Computed values

trigonal ditantalum nitride (Ta<sub>2</sub>N) (space group #162), antimony at an interstitial site | r2SCAN (remark: not checked against measurements) | dissolution energy of Sb, referenced to bulk Sb 9.03 eV
a single Na adatom on bare β-Mo2N(001) | r2SCAN+rVV10 (remark: this method missed its lab check on metal adatoms; the slab's magnetism may be an artefact) | adsorption energy relative to the free atom (negative = bound) -1.633 eV